DFT results

According to HSE06 hybrid DFT, orthorhombic BiGaO₃ (#54) has a calculated band gap Eg of 3.10 eV.
At the r²SCAN+rVV10 level, InGaSeS2 (Cmc21) shows a volume of 23.4 A^3/atom.
According to r²SCAN0, triclinic B₄O₁₁Sc₂Sr₂ (#2) has a high-frequency dielectric constant ε∞ of 2.93, a frequency of the softest optical mode at the Brillouin-zone center of 70 1/cm and a top of the phonon spectrum at Γ with the LO–TO correction applied of 1538 1/cm.
At the r2SCAN meta-GGA level, the (101) surface of SrFeO4 (I41/a) shows a surface energy σ of 0.93 J/m^2.
According to r²SCAN+rVV10, Pt3Te2 (R32) has a shear modulus of 39 GPa and a Young's modulus of 106 GPa.
At the HSE06 hybrid DFT level, Na5YO4 (Immm) shows a calculated band gap Eg of 3.54 eV.
At the HSE06 hybrid DFT level, tetragonal ordered Mg₀.₄Cd₀.₆Se (#119) shows a calculated band gap Eg of 2.25 eV.
At the r²SCAN+rVV10 level, rhombohedral GeSc₂Se (#166) shows a formation energy per atom of -1.44 eV atom⁻¹.
At the r2SCAN meta-GGA level, hexagonal AgBiSr (#194) shows a density of 7.40 g/cm^3, a signed distance to the hull of all other phases (positive above) of -41 meV/atom, an atomization energy per atom of 3.04 eV atom⁻¹ and a D(EF) of 0.01 per eV per atom.
At the r2SCAN meta-GGA level, the (015) surface of Sc2GaSn3 (Amm2) shows a surface energy σ of 0.85 J/m^2.
According to HSE06 hybrid DFT, Mn2SiO4 (Pnma) has a calculated minimum vertical gap between the valence and conduction bands of 3.80 eV.
At the r2SCAN meta-GGA level, cubic Al₄HfMg (#216) shows a density of 4.90 g/cm^3, a signed distance to the hull of all other phases (positive above) of 101 meV/atom, an atomization energy per atom of 3.94 eV atom⁻¹ and a D(EF) of 0.73 per eV per atom.
At the r2SCAN meta-GGA level, monoclinic LiO₅SiTa (#14) shows a net magnetization of 0.00 μB per atom.
According to r2SCAN meta-GGA, the (001) surface of SrMg5Al2 (Immm) has a surface energy σ of 0.79 J/m^2.
At the Ziman's formula (on r²SCAN's electron-phonon coupling, with PBEsol's spin-orbit correction) level, tetragonal AuIn₃Sr (#107) shows a temperature coefficient of the phonon-limited resistivity at 300 K (r2SCAN, with any spin-orbit correction) of 0.342 % per K.
According to r2SCAN meta-GGA, BaAg2Zn3 (Cmcm) has a formation energy per atom of -0.20 eV atom⁻¹.